DFT results

We ran r2SCAN on ScRhSn in No. 189 and found that its CIELAB lightness L* is 76, its a* (CIELAB colour) is -2, its yellowness (b*) is 3 and its C* is 3.
When Sc2ZrZnC in No. 123 is calculated with r2SCAN, the CIELAB lightness L* is 74, the a* (CIELAB colour) is -6, the yellowness (b*) is -6 and the C* is 9.
When Sr2Ag6Ga3 in No. 167 is calculated with r2SCAN, the CIELAB lightness L* is 83, the a* (CIELAB colour) is -2, the yellowness (b*) is 6 and the C* is 6.
We ran r2SCAN on MgPt2AuO6 in No. 65 and found that its CIELAB lightness L* is 58, its a* (CIELAB colour) is -3, its yellowness (b*) is -6 and its C* is 7.
We ran r2SCAN on Ca3CuAl3Si2 in No. 189 and found that its CIELAB lightness L* is 81, its a* (CIELAB colour) is -1, its yellowness (b*) is 4 and its C* is 4.
When LaNi4Al in No. 187 is calculated with r2SCAN, the CIELAB lightness L* is 81, the a* (CIELAB colour) is 1, the yellowness (b*) is 7 and the C* is 7.
When Zr2PdGa in No. 123 is calculated with r2SCAN, the CIELAB lightness L* is 79, the a* (CIELAB colour) is 2, the yellowness (b*) is 15 and the C* is 15.
When PrAuGe in No. 186 is calculated with r2SCAN, the CIELAB lightness L* is 76, the a* (CIELAB colour) is 3, the yellowness (b*) is 10 and the C* is 11.
We ran r2SCAN on Ca2LaAu3 in No. 65 and found that its CIELAB lightness L* is 83, its a* (CIELAB colour) is -11, its yellowness (b*) is 40 and its C* is 42.
When Sc3NiRh2 in No. 123 is calculated with r2SCAN, the CIELAB lightness L* is 70, the a* (CIELAB colour) is 11, the yellowness (b*) is 14 and the C* is 18.
When AgTi3S6 in No. 148 is calculated with r2SCAN, the CIELAB lightness L* is 65, the a* (CIELAB colour) is -5, the yellowness (b*) is 10 and the C* is 11.
When RhPd5Zn6 in Cmmm is calculated with r2SCAN, the CIELAB lightness L* is 78, the a* (CIELAB colour) is 2, the yellowness (b*) is 4 and the C* is 4.